Computed values

When the point defect N_Si in monoclinic Ir₃Si₅ in P2₁/c (Wyckoff 4e, x = 0.45, y = 0.22, z = 0.31) is calculated with r²SCAN with HSE06 band edges, the zero-phonon line (ZPL) for hole capture at q = -2 is 1.20 eV, the reorganization energy for hole capture by the q = -2 defect is 0.23 eV, the ⟨ħω⟩ (h⁺ capture, initial q = -2) is 34 meV, the lower bound on the Huang–Rhys factor S for hole capture in charge state -2 is 7.0, the classical hole capture barrier from the configuration coordinate diagram (initial charge -2) is 1.00 eV and the luminescence peak if a centre of charge -2 captures a hole radiatively is 0.97 eV.
When the point defect Cl_S in monoclinic P₂N₆H₁₀S in P2₁/c is calculated with r²SCAN+rVV10 with HSE06 band edges, the zero-phonon line (ZPL) for hole capture at q = 0 is 2.86 eV, the reorganization energy for hole capture by the q = 0 defect is 2.40 eV, the ⟨ħω⟩ (h⁺ capture, initial q = 0) is 54 meV, the lower bound on the Huang–Rhys factor S for hole capture in charge state 0 is 44.7 and the classical hole capture barrier from the configuration coordinate diagram (initial charge 0) is 0.02 eV.
We ran r²SCAN+rVV10 with HSE06 band edges on the point defect Sᵢ in orthorhombic Cd₂HgS₃ in Cmc2₁ and found that its ZPL (e⁻ capture at q = +1) is 1.05 eV, its structural relaxation energy after a defect of charge +1 captures an electron is 0.46 eV, its mean phonon energy Eph for capture of an electron by the +1 charge state is 30 meV, its configuration-coordinate crossing-point barrier for electron capture by the +1 charge state is 0.19 eV, its photoluminescence peak energy for radiative recombination of a conduction-band electron with the defect in charge state +1 is 0.59 eV and its PL band width W(300 K) for electron capture by the +1 state is 0.38 eV.
We ran r²SCAN with HSE06 band edges on the point defect V_O in majindeite (Mo₃Mg₂O₈) (crystallographic site 6c, frac. coords. [0.49, 0.51, 0.58]) and found that its ZPL (e⁻ capture at q = +2) is 1.60 eV, its structural relaxation energy after a defect of charge +2 captures an electron is 0.64 eV, its mean phonon energy Eph for capture of an electron by the +2 charge state is 44 meV, its Huang–Rhys factor (lower bound) for electron capture in the +2 charge state is 14.4, its configuration-coordinate crossing-point barrier for electron capture by the +2 charge state is 0.36 eV and its photoluminescence peak energy for radiative recombination of a conduction-band electron with the defect in charge state +2 is 0.96 eV.